First-principles data

fluorine-functionalized amorphous HfO2 at a coverage of 6.7 F/nm², reaction MoCl5 → MoCl4* + Cl*, 1.19 nm² periodic slab model / r2SCAN+rVV10 (remark: not checked against measurements; one patch of a glass that a learned potential made; the slab has a lower form) / reaction energy before product desorption, relative to the separated reactants, with the surface annealed: -2.21 eV